1. Mg2Rh (I4/mmm, No. 139), r2SCAN-relaxed structure: r2SCAN + Boltzmann transport with a constant relaxation time (remark: this method missed its lab check on Hall coefficients for a constant mean free path) ordinary weak-field Hall coefficient at 295 K (negative if electron-like) (field along a) 0.012 ×10⁻¹⁰ m³/C, ordinary weak-field Hall coefficient at 295 K (negative if electron-like) (field along c) 1.88 ×10⁻¹⁰ m³/C, ordinary weak-field Hall coefficient at 295 K (negative if electron-like) (averaged over directions) 0.634 ×10⁻¹⁰ m³/C
2. MoNi4 (I4/m, No. 87), r2SCAN-relaxed structure: PBEsol + Boltzmann transport with a constant relaxation time (remark: the same calculation in r2SCAN missed its lab check on Hall coefficients for a constant mean free path) ordinary weak-field Hall coefficient at 295 K (negative if electron-like) (field along a) 3.06 ×10⁻¹⁰ m³/C, ordinary weak-field Hall coefficient at 295 K (negative if electron-like) (field along c) 0.623 ×10⁻¹⁰ m³/C, ordinary weak-field Hall coefficient at 295 K (negative if electron-like) (averaged over directions) 2.25 ×10⁻¹⁰ m³/C
3. LaSn (Cmcm), r2SCAN structure, axes c < a < b: PBEsol + Boltzmann transport with a constant mean free path (remark: the same calculation in r2SCAN missed its lab check; so anisotropic that a polycrystal's value can lie far from the mean) ordinary weak-field Hall coefficient at 295 K (negative if electron-like) (field along a) 0.531 ×10⁻¹⁰ m³/C, ordinary weak-field Hall coefficient at 295 K (negative if electron-like) (field along b) 2.99 ×10⁻¹⁰ m³/C, ordinary weak-field Hall coefficient at 295 K (negative if electron-like) (field along c) 3.67 ×10⁻¹⁰ m³/C, ordinary weak-field Hall coefficient at 295 K (negative if electron-like) (averaged over directions) 2.40 ×10⁻¹⁰ m³/C
4. Cs2AgAuCl6 (Fm-3m, No. 225), r2SCAN-relaxed structure: r2SCAN + spin-orbit coupling + Boltzmann transport with a constant relaxation time (remark: the same calculation in r2SCAN missed its lab check on Hall coefficients for a constant mean free path; without dispersion, so weakly bound layers or chains may lie too far apart; the mean Hall coefficient's sign depends on the scattering that is assumed) ordinary weak-field Hall coefficient at 295 K (negative if electron-like) 5.51 ×10⁻¹⁰ m³/C
5. divanadium hydride (I41/amd, No. 141), r2SCAN-relaxed structure: PBEsol + Boltzmann transport with a constant relaxation time (remark: the same calculation in r2SCAN missed its lab check on Hall coefficients for a constant mean free path) ordinary weak-field Hall coefficient at 295 K (negative if electron-like) (field along a) 1.88 ×10⁻¹⁰ m³/C, ordinary weak-field Hall coefficient at 295 K (negative if electron-like) (field along c) 1.03 ×10⁻¹⁰ m³/C, ordinary weak-field Hall coefficient at 295 K (negative if electron-like) (averaged over directions) 1.59 ×10⁻¹⁰ m³/C
6. NbPd2 (Immm), r2SCAN structure, axes a < b < c: r2SCAN + Boltzmann transport with a constant relaxation time (remark: this method missed its lab check on Hall coefficients for a constant mean free path; the mean Hall coefficient's sign depends on the scattering that is assumed; so anisotropic that a polycrystal's value can lie far from the mean) ordinary weak-field Hall coefficient at 295 K (negative if electron-like) (field along a) -0.005 ×10⁻¹⁰ m³/C, ordinary weak-field Hall coefficient at 295 K (negative if electron-like) (field along b) -1.32 ×10⁻¹⁰ m³/C, ordinary weak-field Hall coefficient at 295 K (negative if electron-like) (field along c) 0.432 ×10⁻¹⁰ m³/C, ordinary weak-field Hall coefficient at 295 K (negative if electron-like) (averaged over directions) -0.298 ×10⁻¹⁰ m³/C
7. SrCd2Ga2 (I4/mmm), r2SCAN structure: r2SCAN + spin-orbit coupling + Boltzmann transport with a constant mean free path (remark: the same calculation in r2SCAN missed its lab check) ordinary weak-field Hall coefficient at 295 K (negative if electron-like) (field along a) 2.26 ×10⁻¹⁰ m³/C, ordinary weak-field Hall coefficient at 295 K (negative if electron-like) (field along c) 1.02 ×10⁻¹⁰ m³/C, ordinary weak-field Hall coefficient at 295 K (negative if electron-like) (averaged over directions) 1.85 ×10⁻¹⁰ m³/C
8. BaPd (Cmcm, No. 63), relaxed using the r2SCAN functional, a the shortest axis and b the longest: LAK + Boltzmann transport with a constant relaxation time (remark: the same calculation in r2SCAN missed its lab check on Hall coefficients for a constant mean free path; the mean Hall coefficient's sign depends on the scattering that is assumed; so anisotropic that a polycrystal's value can lie far from the mean) ordinary weak-field Hall coefficient at 295 K (negative if electron-like) (field along a) 50.0 ×10⁻¹⁰ m³/C, ordinary weak-field Hall coefficient at 295 K (negative if electron-like) (field along b) 60.0 ×10⁻¹⁰ m³/C, ordinary weak-field Hall coefficient at 295 K (negative if electron-like) (field along c) -44.7 ×10⁻¹⁰ m³/C, ordinary weak-field Hall coefficient at 295 K (negative if electron-like) (averaged over directions) 21.8 ×10⁻¹⁰ m³/C